ferroelectric orthorhombic hafnium oxide, silver interstitial, most stable configuration on the diffusion path by PBEsol (remark: a rival form or path lies close; not checked against measurements) → relaxation volume (charge +1, Fermi level at the valence band top) 16.3 Å³, relaxation volume (charge +1, Fermi level at the conduction band bottom) 18.2 Å³
monoclinic zirconia, carbon replacing oxygen adjacent to nitrogen replacing oxygen, most stable configuration of each charge state by r2SCAN (remark: not checked against measurements) → relaxation volume (charge +1, Fermi level at the valence band top) 2.5 Å³, relaxation volume (charge +1, Fermi level at the conduction band bottom) 2.6 Å³, slope of the formation energy with tensile biaxial strain in the (001) plane (charge +1, Fermi level at the valence band top) 45 meV/%, slope of the formation energy with tensile strain under uniaxial stress along [100] (charge +1, Fermi level at the valence band top) -16 meV/%
4H-SiC (P63mc), As on Si's site next to interstitial H, in its lowest form at each charge by r2SCAN (remark: not checked against measurements) → relaxation volume (charge 0) 4.6 Å³, slope of the formation energy with tensile biaxial strain in the (001) plane (charge 0) -120 meV/%, slope of the formation energy with tensile strain under uniaxial stress along [100] (charge 0, minimum over orientations) -54 meV/%, slope of the formation energy with tensile strain under uniaxial stress along [100] (charge 0, maximum over orientations) -37 meV/%
low quartz (silica), fluorine interstitial, most stable configuration on the diffusion path by PBEsol (remark: a rival form or path lies close; not checked against measurements) → relaxation volume (charge -1, Fermi level at the valence band top) 24.6 Å³, relaxation volume (charge -1, Fermi level at the conduction band bottom) 12.1 Å³
diamond cubic silicon, nickel substitutional, most stable configuration of each charge state by r2SCAN (remark: the spin is unsure) → relaxation volume (charge -1, Fermi level at the valence band top) -7.9 Å³, relaxation volume (charge -1, Fermi level at the conduction band bottom) -5.1 Å³, slope of the formation energy with tensile biaxial strain in the (001) plane (charge -1, Fermi level at the valence band top, minimum over orientations) -53 meV/%, slope of the formation energy with tensile biaxial strain in the (001) plane (charge -1, Fermi level at the valence band top, maximum over orientations) 117 meV/%, slope of the formation energy with tensile strain under uniaxial stress along [110] (charge -1, Fermi level at the valence band top, minimum over orientations) -67 meV/%, slope of the formation energy with tensile strain under uniaxial stress along [110] (charge -1, Fermi level at the valence band top, maximum over orientations) 55 meV/%
beta-Si3N4 (P63/m), interstitial Cr, in the lowest form on its migration path by PBEsol (remark: not checked against measurements) → relaxation volume (charge +2, Fermi level at the valence band top) 1.9 Å³, relaxation volume (charge +2, Fermi level at the conduction band bottom) 6.2 Å³
alpha-gallium nitride, boron replacing gallium adjacent to a nitrogen interstitial, most stable configuration of each charge state by r2SCAN (remark: not checked against measurements) → relaxation volume (charge -1, Fermi level at the valence band top) -0.9 Å³, relaxation volume (charge -1, Fermi level at the conduction band bottom) -6.6 Å³, slope of the formation energy with tensile biaxial strain in the (001) plane (charge -1, Fermi level at the valence band top) -43 meV/%, slope of the formation energy with tensile strain under uniaxial stress along [100] (charge -1, Fermi level at the valence band top, minimum over orientations) -74 meV/%, slope of the formation energy with tensile strain under uniaxial stress along [100] (charge -1, Fermi level at the valence band top, maximum over orientations) 105 meV/%
monoclinic gallium oxide, lithium replacing gallium adjacent to a vacant oxygen site, most stable configuration of each charge state by DD-r2SCAN (remark: not checked against measurements) → relaxation volume (charge +2, Fermi level at the valence band top) 4.7 Å³, relaxation volume (charge +2, Fermi level at the conduction band bottom) 19.1 Å³
diamond (carbon), lithium substitutional, most stable configuration of each charge state by DD-r2SCAN (remark: the spin is unsure) → relaxation volume (charge +1, Fermi level at the valence band top) 5.7 Å³, relaxation volume (charge +1, Fermi level at the conduction band bottom) 6.6 Å³, slope of the formation energy with tensile biaxial strain in the (001) plane (charge +1, Fermi level at the valence band top) -298 meV/%, slope of the formation energy with tensile strain under uniaxial stress along [110] (charge +1, Fermi level at the valence band top, minimum over orientations) -207 meV/%, slope of the formation energy with tensile strain under uniaxial stress along [110] (charge +1, Fermi level at the valence band top, maximum over orientations) -87 meV/%
corundum (alumina), phosphorus interstitial, most stable configuration on the diffusion path by HSE06 (remark: a rival form or path lies close; not checked against measurements) → relaxation volume (charge -1, Fermi level at the valence band top) 24.0 Å³, relaxation volume (charge -1, Fermi level at the conduction band bottom) 15.8 Å³
bixbyite indium oxide (Ia-3, #206), oxygen interstitial adjacent to an oxygen interstitial, most stable configuration of each charge state by r2SCAN (remark: the pair may not be bound; not checked against measurements) → relaxation volume (charge +2, Fermi level at the valence band top) 18.6 Å³, relaxation volume (charge +2, Fermi level at the conduction band bottom) 29.4 Å³, slope of the formation energy with tensile biaxial strain in the (001) plane (charge +2, Fermi level at the valence band top, minimum over orientations) -240 meV/%, slope of the formation energy with tensile biaxial strain in the (001) plane (charge +2, Fermi level at the valence band top, maximum over orientations) -118 meV/%, slope of the formation energy with tensile strain under uniaxial stress along [110] (charge +2, Fermi level at the valence band top, minimum over orientations) -116 meV/%, slope of the formation energy with tensile strain under uniaxial stress along [110] (charge +2, Fermi level at the valence band top, maximum over orientations) -12 meV/%
zinc-blende SiGe (F-43m, #216), vanadium interstitial, ordered phase of the alloy, minimum-energy defect configuration at each q by DD-r2SCAN (remark: the spin is unsure; not checked against measurements) → relaxation volume (charge 0) 4.0 Å³, slope of the formation energy with tensile biaxial strain in the (001) plane (charge 0) -28 meV/%, slope of the formation energy with tensile strain under uniaxial stress along [110] (charge 0, minimum over orientations) -21 meV/%, slope of the formation energy with tensile strain under uniaxial stress along [110] (charge 0, maximum over orientations) -7 meV/%
Al4Ca (I4/mmm, #139), off-center Cl on Al's site, Al 4d site by r2SCAN → relaxation volume (180-site supercell) 8.3 Å³, distance from the defect atom to the nearest Al atom 2.43 Å, displacement of the Cl defect atom from the center of its site 1.50 Å
CuAl2 (copper dialuminide) (I4/mcm, #140), interstitial bromine (Br(i)) diffusion, highest saddle point for 3D diffusion, Br coordinated by 4 Al and 4 Cu, host Al displaced from lattice sites by r2SCAN (remark: rough, from a coarse k-mesh) → relaxation volume 40.0 Å³
Mo (Im-3m), interstitial H, in the lowest form on its migration path by RPBE (remark: the same calculation in PBEsol missed its lab check) → relaxation volume 3.1 Å³
HfZrO4 (HZO) (Pc, #7), calcium interstitial, alloy with ordered site occupancies, in the most stable geometry found along its diffusion pathway by PBEsol (remark: depends on the cell's size; a rival form or path lies close; not checked against measurements) → relaxation volume (charge +2, Fermi level at the valence band top) 18.6 Å³, relaxation volume (charge +2, Fermi level at the conduction band bottom) 23.0 Å³